Computed values

[DFT-r2SCAN] Ni3Co4FeB4 (Amm2, No. 38), manganese at the cobalt position (next to 4 B, 2 Co and 9 Ni), on 1 of 12 sublattice sites: lattice constant a = 7.168 angstrom, unit cell dimension b = 4.162 angstrom, cell length c = 7.029 angstrom, ⟨d⟩ from the doped site to its 15 NNs = 2.481 angstrom, lattice volume change on a per-atom basis = 0.808 %
[DFT-PBEsol] L12 CuAu3: lattice constant a = 3.975 angstrom; vs measured: a = 3.985 Å (cP4)